Calculated properties

compound  symmetry  method  remark  heat of formation [eV atom⁻¹]
Zr2NbC2N  P-3m1  r2SCAN+SOC  doubtful: it includes the strain energy of another functional's geometry  -1.28